DFT results

We ran DFT (r2SCAN) on BeUB12 [F-43m] and found that its magnetization M is 0.00 Bohr magnetons per atom.
We ran DFT (r2SCAN) on Nb2BP2O10(PO4) [P1] and found that its magnetization M is 0.00 Bohr magnetons per atom.